{"compound": "Mg₃La (0001)", "space_group": "P6₃/mmc", "system": "thickness t = 5.2 Å", "method": "sX-LDA", "work function φ [eV]": 3.40}
{"compound": "HfAuN", "system": "thin (010)-oriented layer, ~10 Å thick, indexed on the ordered crystal's axes, outermost Au replaced by Hg", "method": "optB88-vdW", "work function φ [eV]": 4.10}
{"compound": "Rb₂CrH₅", "space_group": "P4/mmm", "method": "TM", "remark": "not the ground state", "largest local magnetic moment (spin contribution) [μ_B]": 2.895}
{"compound": "Sc₂Se₃", "space_group": "C2/c", "system": "neutral vacancy on the selenium sublattice (site 2 of 2), 30-atom host supercell, Se-rich regime", "method": "LDA", "remark": "doubtful: it includes the strain energy of another functional's geometry", "formation energy [eV]": 3.68}
{"compound": "WReS₄", "space_group": "Cm", "method": "rev-vdW-DF2", "ΔEf [eV/atom]": -0.68}
{"compound": "Pb₈Mg₂Te₅SSe₄", "space_group": "Amm2", "method": "HSE06", "ρ [g/cm³]": 7.268, "mean nearest-neighbour (NN) spacing [Å]": 2.883, "a-axis length [Å]": 6.309, "b lattice parameter [Å]": 6.308, "c-axis lattice parameter [Å]": 30.91, "⟨dNN⟩ for S [Å]": 2.772}
{"compound": "plumboselite (Pb3SeO5)", "space_group": "Cmc21", "method": "r2SCAN", "remark": "doubtful: it includes the strain energy of another functional's geometry", "ΔEf [eV/atom]": -1.20}
{"compound": "Ga₇As₅Sb₂", "space_group": "Cm", "system": "neutral vacancy on the antimony sublattice (site 2 of 2), vs. pure elements, 42 atoms/cell", "method": "SCAN+rVV10", "remark": "doubtful: it includes the strain energy of another functional's geometry", "formation energy [eV]": 2.47}
{"compound": "B₂CV₆", "space_group": "R3̄", "method": "r2SCAN-L", "ΔEf [eV/atom]": -0.32}
{"compound": "Zn₁₅In", "space_group": "P6̄m2", "system": "gold-for-zinc substitution (site 3 of 5), 1 out of 45", "method": "HSE06", "near-Fermi-level density of states (DOS, window half-width ≈ 0.4 eV) [states/eV per atom]": 0.188}
{"compound": "Hf₂ZrNi₄Sb₄", "space_group": "I4̄2m", "system": "neutral antimony self-interstitial, vs. pure elements, 33 atoms/cell", "method": "r2SCAN", "formation energy [eV]": 2.28}
{"compound": "SrCF", "space_group": "C2/m", "system": "(010) surface, 6.1 Å film", "method": "LDA", "valence band maximum below the vacuum level [eV]": 4.21}
{"compound": "Zr₂TiSi₂ (100)", "space_group": "P4/mbm", "system": "thickness t = 13.6 Å", "method": "LDA", "remark": "doubtful: it includes the strain energy of another functional's geometry", "E_surf [J m-2]": 2.63}
{"compound": "Y2MnSnO6", "space_group": "R3", "system": "neutral O vacancy (site 2 of 2), 40-atom cell, from the pure elements", "method": "r2SCAN", "formation energy [eV]": 5.31}
{"compound": "HfZrTa4", "space_group": "F-43m", "system": "neutral Hf-on-Ta antisite, 24-atom cell", "method": "HSE06", "near-Fermi-level density of states (DOS, window half-width ≈ 0.4 eV) [states/eV per atom]": 1.520}
{"compound": "V5Se4", "space_group": "I4/m", "system": "(101) surface, 12.3 Å film", "method": "MACE-MPA-0 (machine-learned potential)", "E_surf [J m-2]": 1.01}